Simulation summary

| formula | space group | case | method | remark | result |
|---|---|---|---|---|---|
| Au<sub>2</sub>Sc<sub>2</sub>Sn | P4/mbm, No. 127 | - | r²SCAN+rVV10 | - | net magnetization 0.00 Bohr magnetons per atom |
| Mg2RhCu3 | R-3m | (01-12) surface | r²SCAN | - | surface energy 1.49 J/m² |
| ClF<sub>4</sub>NO | I4cm, No. 108 | - | HSE06 | - | calculated band gap 3.92 eV |
| Na<sub>16</sub>NbRb<sub>8</sub>Sb<sub>7</sub>Se<sub>32</sub> (101) | I-42m, No. 121 | - | r²SCAN | - | surface energy 0.26 J/m² |
| NPd<sub>32</sub> | Pm-3m, No. 221 | spin polarization neglected | r²SCAN | - | volume per atom 14.7 A^3/atom |
| O<sub>12</sub>Ra<sub>3</sub>Ta<sub>4</sub> (100) | Im-3m, No. 229 | - | r²SCAN | - | non-dissociative CH<sub>4</sub> adsorption energy with the r2SCAN functional -0.06 eV |
| Ho<sub>2</sub>PoS<sub>2</sub> | Immm, No. 71 | - | r²SCAN+rVV10 | 4f moments left out | net magnetization 0.00 Bohr magnetons per atom |
| FeGaMn<sub>4</sub> | Cm, No. 8 | - | r²SCAN | - | net magnetization 0.00 Bohr magnetons per atom |
| Pb<sub>3</sub>Se<sub>24</sub>Tb<sub>14</sub> | C2, No. 5 | - | r²SCAN+rVV10 | - | E<sub>f</sub> -1.94 eV/atom |
| Chevrel-type CdMo<sub>6</sub>Se<sub>8</sub> | - | - | r²SCAN | - | volume per atom 21.0 A^3/atom |
| TlBSe3 | Cc | - | r²SCAN | - | crystal density 5.97 g/cc; energy relative to competing phases 5 meV per atom; atomization energy per atom 3.47 eV/atom |
| NdZn | Pm-3m | (211) surface | r²SCAN | perhaps lowered by a distortion | surface energy 1.04 J/m² |